{"compound": "InZnScMg", "space_group": "F-43m", "method": "PBEsol", "formation energy [eV/atom]": -0.29}
{"compound": "AuCd2GaO4", "space_group": "Aem2", "method": "SevenNet-0 (machine-learned potential)", "formation energy [eV/atom]": -0.97}
{"compound": "Al₃In₂Sc₃N₈", "space_group": "R3m", "method": "PBEsol", "formation energy [eV/atom]": -1.13}
{"compound": "ZnNiRhHf", "space_group": "I-4m2", "method": "r2SCAN+rVV10", "formation energy [eV/atom]": -0.62}
{"compound": "KLiHgF6", "space_group": "P312", "method": "r2SCAN+SOC", "formation energy [eV/atom]": -1.93}
{"compound": "ZnMgCd₆S₈", "space_group": "Pm", "method": "PBEsol", "formation energy [eV/atom]": -0.73}
{"compound": "Cu3ScAl2SiSe8", "space_group": "P-4", "method": "AM05", "remark": "doubtful: it includes the strain energy of another functional's geometry", "formation energy [eV/atom]": -0.63}
{"compound": "MoVC", "space_group": "P3m1", "method": "SOGGA11", "formation energy [eV/atom]": -0.50}
{"compound": "RhLiRbF₆", "space_group": "P312", "method": "SevenNet-0+D3(BJ) (machine-learned potential)", "formation energy [eV/atom]": -2.19}
{"compound": "BiTl₅Te₄", "space_group": "C2/m", "method": "PBEsol", "formation energy [eV/atom]": -0.21}
{"compound": "In₄AuPdSr₂", "space_group": "Amm2", "method": "r2SCAN+SOC", "remark": "doubtful: it includes the strain energy of another functional's geometry", "formation energy [eV/atom]": -0.67}
{"compound": "SnPb₄Se₂STe₂", "space_group": "Amm2", "method": "PBEsol", "formation energy [eV/atom]": -0.41}